According to r2SCAN, sinoite (Si2ON2) has a density of 2.81 g/cm³ and an energy above competing phases of -31 meV/atom. As measured, it has a density of 2.84 g/cm³ (sinoite, calculated from X-ray cell). At the r2SCAN level, Pb4SnC5O15 (P1) shows a density of 6.29 g/cm³, an energy above competing phases of 52 meV/atom and a cohesive energy of 5.26 eV/atom. According to PBEsol, Be2Pd3La (P6/mmm) has a density of 8.66 g/cm³ and a states at Fermi level of 0.38 per eV per atom. According to r²SCAN+rVV10, Sr3RuC4N4 (P1) has a density of 3.72 g/cm³ and a cohesive energy of 5.80 eV/atom. At the r²SCAN+rVV10 level, SnZnCa (P6_3mc) shows a density of 5.34 g/cm³, an energy above competing phases of -56 meV/atom, a cohesive energy of 3.06 eV/atom and a states at Fermi level of 0.09 per eV per atom. At the r²SCAN+rVV10 level, TaLaO4 (Cmc2_1) shows a density of 7.86 g/cm³, an energy above competing phases of -49 meV/atom and a cohesive energy of 7.56 eV/atom. At the r2SCAN level, NbNiB (Cmcm) shows a density of 8.11 g/cm³, a cohesive energy of 6.35 eV/atom and a states at Fermi level of 0.41 per eV per atom. According to r²SCAN+rVV10, CuRbS (Cmcm) has a density of 3.74 g/cm³, an energy above competing phases of 35 meV/atom and a cohesive energy of 3.50 eV/atom.